DFT results

With DD-PBE0 on HSE06 geometries, we obtain for the (Ca_Hf–Cu_i) defect complex in monoclinic HfO2 (space group No. 14) (charge +2, spin 1/2, about C1 symmetry, nucleus: Hf with 7 O at 2.05 to 2.21 Å, 3.54 Å from the atom with the most spin, mean of 2 alike) an integrated spin magnetization in the atom's Voronoi volume of -0.004 electrons.